First-principles data

- ferroelectric o-phase (Pca21) Hf0.5Zr0.5O2 (001) layer between two grounded Ti-terminated TiN (111) contacts, 8 cation planes thick, ordered alloy, rock-salt TiN strained to fit the film, abrupt single-domain model, polarization counted from cubic fluorite, with 1/2 O added and 1/2 H added for each outermost cation at its top interface, polarized away from the top interface: LDA on r2SCAN+rVV10 geometries (remark: not checked against measurements; the film became distorted at an interface; the reference film became distorted at an interface; includes any change in the interface's reconstruction) ΔEOH relative to the stoichiometric interface, O2 and H2 references at 0 K, uncorrected -6.22 eV per OH added
- ferroelectric o-phase (Pca21) Hf0.5Zr0.5O2 (001) layer between two grounded Ta-terminated TaN (111) contacts, 8 cation planes thick, ordered alloy, rock-salt TaN strained to fit the film, abrupt single-domain model, polarization counted from cubic fluorite, with 1/2 O added and 1/2 H added for each outermost cation at its top interface, polarized toward the top interface: RPBE on r2SCAN+rVV10 geometries (remark: not checked against measurements; an electrode reconstructed; an electrode reconstructed in the reference capacitor; includes any change in the interface's reconstruction) ΔEOH relative to the stoichiometric interface, O2 and H2 references at 0 K, uncorrected -4.29 eV per OH added